Simulation summary

r2SCAN+rVV10 predicts that the etch step (*Ge)(*GeH)2Ge• + C2F6(g) → (*Ge)(*GeH)2GeF + CF3(CF2)(g) (the dangling bond taking F from C2F6) on Ge(110), with one H on each top Ge atom (1.36 nm² cell) (remark: this method missed its lab check on barriers; semilocal DFT tends to lower or remove radicals' barriers) has an activation energy E_a with respect to the adsorbed reactant state of 1.26 eV, a barrier height relative to the separated reactants of 1.06 eV, a reverse barrier from the adsorbed products of 0.89 eV and an overall activation barrier including desorption (largest uphill energy difference from any state to a later one) of 1.26 eV.

HSE06-D3(BJ)//r2SCAN+rVV10 gives the etch step *TiF3 + HF(g) → *TiF3-F + H (on 1 OH) (HF splitting its H-F bond; once the site has reacted with 3 HF) on clean anatase TiO2(001) (1.28 nm² cell) (remark: not checked against measurements; the surface is metastable, as it has a lower form) an energy barrier from the adsorbed state of 0.25 eV, a TS energy relative to separated reactants of -0.37 eV and a backward reaction barrier of 0.23 eV.

HSE06-D3(BJ)//r2SCAN+rVV10 with a ωB97M-V cluster correction predicts that the etch step (*N)2SiF2 + HF(g) + HF(g) → (*N)SiF3 + *NH + HF(g) (HF breaking the Si-N back bond, with a second HF as the proton's relay; once the site has reacted with 1 HF) on β-Si3N4(10-10) surface with 4.5 NH2 groups and 4.5 NH groups per nm² (1.32 nm² cell) (remark: r2SCAN+rVV10 missed its lab check on barriers; a higher saddle may lie on the way; a proton is already shared or passed in the adsorbed state) has an activation energy E_a with respect to the adsorbed reactant state of 2.07 eV.

RPBE//r2SCAN+rVV10 predicts that the etch step Br2(g) → Br and Br, at the surface (Br2 breaking its Br-Br bond) on bare (0001) face of hexagonal-phase La2O3 (1.20 nm² cell) (remark: not checked against measurements; a lower path may exist; no saddle was found) has an activation energy E_a with respect to the adsorbed reactant state of 0.22 eV.

RPBE//r2SCAN+rVV10 predicts that the etch step (*O)2SiF2 + CH3F(g) → (*O)SiF3 + *OCH3 (CH3F breaking the Si-O back bond; once the site has reacted with 1 HF) on a-SiO2 with F at an areal density of 4.1 × 10¹⁴ cm⁻² (at the Si that starts bonded to F at 1.56, F at 1.57, O at 1.60 and O at 1.60 Å, whose 1.60 Å bond breaks, 1.45 nm² cell) (remark: r2SCAN+rVV10 missed its lab check on barriers; one patch of a glass that a learned potential made; one site of one small amorphous model; the surface is metastable, as it has a lower form) has an activation energy E_a with respect to the adsorbed reactant state of 2.80 eV, a barrier height relative to the separated reactants of 2.96 eV, a ΔE‡_rev of 2.68 eV and a largest energy rise from any state to a later one on the reaction profile (overall barrier) of 2.96 eV.

r2SCAN+rVV10 predicts that the reaction SiH2(NHtBu)2 → SiH2(NHtBu)* + NHtBu* (dissociative adsorption) on bare α-Al2O3(0001) (1.37 nm² cell) (remark: this method missed its lab check on barriers) has a reaction barrier with respect to the adsorbed initial state of 0.72 eV and an E_TS relative to the separated reactants of -2.51 eV.

RPBE//r2SCAN+rVV10 gives the reaction NH2* + N2H4 → NHNH2* + NH3 (surface group's replacement) on GaN (10-10) surface, NH2:Ga = 1:1 and H:N = 1:1 in the top layer, NH2 on Ga and H on N (0.99 nm² cell) (remark: not checked against measurements; a lower path may exist) an energy barrier measured from the adsorbed state of 2.06 eV, a transition state energy with respect to the isolated reactants of 2.08 eV and a reverse barrier from the adsorbed products of 1.92 eV.

rev-vdW-DF2 on r2SCAN+rVV10 geometries gives the reaction Na-O + NH3 → Na-NH2 + H-O of one molecule with one Na-O bond in vitreous Na2Si2O5 (at one 2.24 Å bond picked as typical, with the attacked Na bonded to 5 O, and the leaving O to 1 Si and 3 Na at angles of 86°, 116° and 120° to the bond) (remark: barely checked against measurements; a learned potential made the glass; other bonds change too; probably about 0.2 eV too low, to judge by coupled cluster on molecules; the search is unsure in glasses with a metal; the attacked bond doesn't fully break; a higher saddle may lie on the way) an energy barrier relative to the most stable pre-reaction complex at the bond of 1.56 eV.

rev-vdW-DF2//r2SCAN+rVV10 predicts that the reaction HfCl4 → HfCl3* + Cl* (dissociative adsorption) on clean monoclinic WO3(001) (1.08 nm² cell) (remark: r2SCAN+rVV10 missed its lab check on barriers; the saddle may be that of another motion) has an activation energy (largest minimum-to-saddle rise) of 0.52 eV, a transition state energy with respect to the isolated reactants of -0.70 eV, an E_a,rev (largest minimum-to-saddle rise) of 0.10 eV and a maximum uphill energy along the reaction pathway, from any state to any later one of 0.52 eV.

r2SCAN+rVV10 predicts that the reaction Ge-Se + CH3OH → Ge-OCH3 + H-Se of one molecule with one Ge-Se bond in vitreous GeSe (at one 2.58 Å bond picked as typical, with the attacked Ge bonded to 2 Se and 1 Ge, and the leaving Se to 3 Ge at angles of 92° and 93° to the bond) (remark: barely checked against measurements; a learned potential made the glass; other bonds change too; probably about 0.2 eV too low, to judge by coupled cluster on molecules) has an energy barrier relative to the most stable pre-reaction complex at the bond of 1.94 eV.

ωB97M-V//r2SCAN+rVV10 predicts that the etch step CHF3(g) → CHF2 (on 1 O) + F (on 1 Ga), with the surface's O-Ga parted (CHF3 breaking its C-F bond) on clean surface of amorphous InGaZnO4 (1.16 nm² cell) (remark: not checked against measurements; a lower path may exist; one patch of a glass that a learned potential made) has an energy barrier from the adsorbed state of 2.15 eV, a TS energy relative to separated reactants of 1.41 eV and a backward reaction barrier of 3.38 eV.

RPBE//r2SCAN+rVV10 predicts that the etch step F2(g) → F (on a further Si and a further Ge) + F (on the site's own Ge), with the surface's Si-Ge parted (the first reaction of F2 near the Ge-Ge back bond of (*Ge)GeF3; once the site has reacted with 2 F2) on Si0.5Ge0.5(100)-(2×1), with one F on each dimer atom (1.22 nm² cell) (remark: r2SCAN+rVV10 missed its lab check on barriers; a lower path may exist; another bond may react more easily; one random arrangement of the alloy; the saddle may be that of another motion) has an energy barrier from the adsorbed state of 0.09 eV, a TS energy relative to separated reactants of 0.25 eV, a backward reaction barrier of 5.28 eV and an effective activation energy E_a,eff (largest uphill climb from any state to a later one) of 0.25 eV.

RPBE//r2SCAN+rVV10 predicts that the ligand transfer F* + Hhfac → hfac* + HF, which hands hfac to a top Ga atom (originally bonded to 5 F) on 5-coordinated surface site of GaF3 (01-12) (2.01 nm² cell) (remark: r2SCAN+rVV10 missed its lab check on barriers; a lower path may exist) has an energy barrier from the adsorbed state of 1.80 eV, a TS energy relative to separated reactants of 1.74 eV and a reverse barrier from the adsorbed products of 1.08 eV.

PBE0-D3(BJ) on r2SCAN+rVV10 geometries predicts that the reaction Si-N + HCl → Si-Cl + H-N of one molecule with one Si-N bond in vitreous Si2N2O (at the bond with the lowest transition state found) (remark: barely checked against measurements; a learned potential made the glass; probably about 0.2 eV too low, to judge by coupled cluster on molecules; the molecule may have easier ways to react; the attacked bond doesn't fully break) has an energy barrier relative to the most stable pre-reaction complex at the bond of 0.15 eV.

rev-vdW-DF2//r2SCAN+rVV10 predicts that the etch step (*Si)GeH2(OH) + H(g) → *Si• + GeH3(OH)(g) (H• breaking the last Ge-Si back bond, from the Ge side) on H/Si(111) at a coverage of one H on every top-layer Si atom (1.15 nm² cell) (remark: r2SCAN+rVV10 missed its lab check on barriers; a lower path may exist; for an etchant aimed at that atom, though a free one may go elsewhere; semilocal DFT tends to lower or remove radicals' barriers) has an activation energy E_a with respect to the adsorbed reactant state of -0.01 eV, a barrier height relative to the separated reactants of -0.09 eV, a reverse barrier from the adsorbed products of 1.05 eV and an overall activation barrier including desorption (largest uphill energy difference from any state to a later one) of 0.28 eV.

HSE06-D3(BJ)//r2SCAN+rVV10 predicts that the etch step *Zr + *OH + HF(g) + H2O(g) → *Zr-F + H2O(g) + H2O(g) (HF turning OH into H2O, with H2O as the proton's relay) on hydroxyl-covered monoclinic ZrO2(001) bearing 7.5 μ-OH per nm² (1.07 nm² cell) (remark: not checked against measurements; the barrier may be largely the molecule's release from another site) has an activation energy E_a with respect to the adsorbed reactant state of 0.55 eV, a barrier height relative to the separated reactants of -0.91 eV and a reverse barrier from the adsorbed products of 0.23 eV.